DFT results

monoclinic Al6PAs2Sb3 [Cm, monoclinic]; DFT (r2SCAN); formation enthalpy -0.42 eV/atom
cubic VMnFeSn [F-43m, cubic]; MACE-MPA-0 (machine-learned potential); formation enthalpy -0.02 eV/atom
PbCd2Se3 [P3m1]; PET-OMAD-S (machine-learned potential); formation enthalpy -0.46 eV/atom
rhombohedral CdAt2 [R-3m, rhombohedral]; rVV10; formation enthalpy -0.60 eV/atom
Ir3Fe [P63/mmc]; PET-OMat-S (machine-learned potential) (remark: not the ground state); formation enthalpy -0.05 eV/atom
HfTiTe4 [P-1]; r²SCAN+D3(BJ); formation enthalpy -0.90 eV/atom
orthorhombic LaLu2O4 [Cmcm, orthorhombic]; DFT (r2SCAN); formation enthalpy -3.54 eV/atom
trigonal InAl3Sb3As [P3m1, trigonal]; MACE-MPA-0 (machine-learned potential); formation enthalpy -0.18 eV/atom
hexagonal Pd2Ge [P-62m, hexagonal]; DFT (r2SCAN); formation enthalpy -0.53 eV/atom
rhombohedral IrAlF6 [R-3, rhombohedral]; vdW-DF3-opt1; formation enthalpy -2.55 eV/atom
hexagonal CrGe2 [P6_222, hexagonal]; LAK (remark: doubtful: it includes the strain energy of another functional's geometry); formation enthalpy 0.42 eV/atom
cubic RbTlRuF6 [F-43m, cubic]; DFT (r2SCAN); formation enthalpy -2.30 eV/atom
orthorhombic TaNb6Au [Amm2, orthorhombic]; PET-MAD-S 1.6 (machine-learned potential); formation enthalpy -0.06 eV/atom
monoclinic KSbBr4 [C2/m, monoclinic]; DFT (LDA) (remark: doubtful: it includes the strain energy of another functional's geometry); formation enthalpy -1.25 eV/atom
tetragonal TiMo2SiN2 [P4mm, tetragonal]; TM; formation enthalpy -0.32 eV/atom
orthorhombic BaCuSn2 [Cmcm, orthorhombic]; hybrid DFT (HSE06); formation enthalpy -0.49 eV/atom
orthorhombic Al6AsSb5 [Pmm2, orthorhombic]; DFT (r2SCAN); formation enthalpy -0.30 eV/atom
hexagonal Ti4GeC2P [P-6m2, hexagonal]; DFT (r2SCAN); formation enthalpy -1.04 eV/atom
trigonal MgHg5Te6 [P3m1, trigonal]; PBEsol+D3(BJ) (remark: doubtful: it includes the strain energy of another functional's geometry); formation enthalpy -0.16 eV/atom
tetragonal ordered CdSe0.8Te0.2 [I4/mmm, tetragonal]; MACE-MPA-0 (machine-learned potential); formation enthalpy -0.44 eV/atom
rhombohedral ordered W0.5Mo0.5N [R-3m, rhombohedral]; DFT-PBEsol; formation enthalpy -0.10 eV/atom
InGa4P4Sb [R3m]; DFT (r2SCAN); formation enthalpy -0.38 eV/atom
trigonal Co7RuNi2 [P3m1, trigonal]; DFT-PBEsol; formation enthalpy 0.06 eV/atom
rhombohedral SrBiFeNbO6 [R3, rhombohedral]; MS2 (remark: doubtful: it includes the strain energy of another functional's geometry); formation enthalpy -2.21 eV/atom
orthorhombic Ba2SrAu [Pmmn, orthorhombic]; PET-OMat-S (machine-learned potential); formation enthalpy -0.37 eV/atom
Ga3AlBAs5 [R3m]; hybrid DFT (HSE06); formation enthalpy -0.28 eV/atom
trigonal SnHfWS6 [P3m1, trigonal]; TPSS (remark: doubtful: it includes the strain energy of another functional's geometry); formation enthalpy -0.76 eV/atom
Pb3Ge7 [I-4m2]; PET-OMat-S (machine-learned potential); formation enthalpy 0.13 eV/atom
cubic LiAu2F4 [Fd-3m, cubic]; DFT (r2SCAN); formation enthalpy -1.23 eV/atom
monoclinic ZnMgAsO4F [C2/c, monoclinic]; hybrid DFT (HSE06); formation enthalpy -2.01 eV/atom
Ti2N2S [P-3m1]; DFT (LDA) (remark: doubtful: it includes the strain energy of another functional's geometry); formation enthalpy -1.72 eV/atom
triclinic Na2Sb2TeSe3 [P1, triclinic]; SCAN (remark: doubtful: it includes the strain energy of another functional's geometry); formation enthalpy -0.65 eV/atom